PBE0-D3(BJ) run on gaseous MnBr(CO)5 finished: distance from the central Mn to the ligand Br atom = 2.494 Å, min. d(Mn-C) (central atom–ligand) = 1.797 Å, longest Mn–C coordination distance at the Mn center = 1.856 Å, IAO atomic charge at the Mn centre = 0.46 e, net atomic charge of the central manganese atom by Bader partitioning = 1.03 e